## CaCu2Co2AuGe2O12 (Pnnn)
DFT-HSE06 results
average volume per atom: 9.4 A^3/atom